{"formula": "C20H28NiS6", "sg": "P-1, #2", "xc": "r2SCAN+rVV10 shifted to the HSE06 gap", "refractive index at 589 nm for light polarized at 37° to a": 1.43, "index of refraction at 589 nm along a principal axis tilted 26° from b": 1.73, "refractive index (589 nm, 17° from c)": 1.99}
{"formula": "(NO2)SbF6", "sg": "Cmmm, #65", "xc": "r2SCAN+rVV10 shifted to the HSE06 gap", "real part of the refractive index for E ∥ a at 589 nm": 1.42, "refractive index along the b axis at 589 nm": 1.67, "refractive index for 589 nm light polarised parallel to the c-axis": 1.43}
{"formula": "C16H16ClNO3", "sg": "P21, #4", "xc": "r2SCAN+rVV10 shifted to the HSE06 gap", "refractive index along the b axis at 589 nm": 1.71, "refractive index (589 nm, 29° from c)": 1.85, "refractive index at 589 nm for light polarized at 44° to a": 2.24}
{"formula": "LiMn2O2(SO4)2", "sg": "P1, #1", "xc": "r2SCAN+U shifted to the HSE06 gap", "refractive index for 589 nm light polarised parallel to the c-axis": 0.92, "refractive index at 589 nm for light polarized at 47° to a": 1.76, "index of refraction at 589 nm along a principal axis tilted 35° from b": 1.91}
{"formula": "Zn2BeWN4", "sg": "Pmn21", "xc": "r2SCAN shifted to the HSE06 gap", "real part of the refractive index for E ∥ a at 589 nm": 2.54, "refractive index along the b axis at 589 nm": 2.58, "refractive index for 589 nm light polarised parallel to the c-axis": 2.65}
{"formula": "C12H8CuI2N2O4", "sg": "P21/c, #14", "xc": "r2SCAN+rVV10 shifted to the HSE06 gap", "refractive index (589 nm, 27° from c)": 1.71, "refractive index along the b axis at 589 nm": 1.78, "refractive index at 589 nm for light polarized at 52° to a": 2.05}
{"formula": "Na2Tl3GaBr6", "sg": "C2/m, #12", "xc": "r2SCAN+rVV10 shifted to the HSE06 gap", "refractive index at 589 nm for light polarized at 32° to a": 2.22, "refractive index along the b axis at 589 nm": 2.23, "refractive index (589 nm, 16° from c)": 2.27}
{"formula": "Li2CuPtO4", "sg": "P2/m, #10", "xc": "r2SCAN shifted to the HSE06 gap", "refractive index at 589 nm for light polarized at 20° to a": 2.16, "refractive index (589 nm, 48° from c)": 2.37, "index of refraction at 589 nm along a principal axis tilted 4° from b": 2.43}
{"formula": "AgMnF4", "sg": "P21/c", "xc": "r2SCAN+U shifted to the HSE06 gap", "refractive index for 589 nm light polarised parallel to the c-axis": 1.76, "refractive index along the b axis at 589 nm": 1.80, "index of refraction for 589 nm light polarized perpendicular to the bc-plane": 1.93}
{"formula": "KBaAuS2", "sg": "P2/c", "xc": "r2SCAN+rVV10 shifted to the HSE06 gap", "refractive index for 589 nm light polarised parallel to the c-axis": 2.09, "refractive index along the b axis at 589 nm": 2.26, "index of refraction for 589 nm light polarized perpendicular to the bc-plane": 2.37}
{"formula": "NaPb2VF8", "sg": "P-1", "xc": "r2SCAN+U shifted to the HSE06 gap", "refractive index at 589 nm for light polarized at 20° to a": 1.64, "index of refraction at 589 nm along a principal axis tilted 22° from b": 1.67, "refractive index (589 nm, 13° from c)": 1.68}
{"formula": "LiScGeSe3", "sg": "P21/m, #11", "xc": "r2SCAN+rVV10 shifted to the HSE06 gap", "refractive index at 589 nm for light polarized at 31° to a": 2.96, "refractive index (589 nm, 21° from c)": 3.50, "refractive index along the b axis at 589 nm": 3.68}
{"formula": "ordered Mg0.5Cd0.5Te", "sg": "R3m, #160", "xc": "r2SCAN+rVV10 shifted to the HSE06 gap", "refractive index perpendicular to the c axis at 589 nm": 2.73, "refractive index for 589 nm light polarised parallel to the c-axis": 2.69}
{"formula": "Co2P2O7", "sg": "P-1, #2", "xc": "r2SCAN+U shifted to the HSE06 gap", "refractive index at 589 nm for light polarized at 22° to a": 1.73, "refractive index (589 nm, 25° from c)": 1.75, "index of refraction at 589 nm along a principal axis tilted 23° from b": 1.76}
{"formula": "Sr2HgP2", "sg": "Cmc21", "xc": "r2SCAN+rVV10 shifted to the HSE06 gap", "real part of the refractive index for E ∥ a at 589 nm": 3.64, "refractive index along the b axis at 589 nm": 3.60, "refractive index for 589 nm light polarised parallel to the c-axis": 3.57}
{"formula": "C10H10Cl2N6O2Zn", "sg": "P21/m", "xc": "r2SCAN+rVV10 shifted to the HSE06 gap", "refractive index along the b axis at 589 nm": 1.71, "refractive index at 589 nm for light polarized at 23° to a": 1.77, "refractive index (589 nm, 37° from c)": 1.98}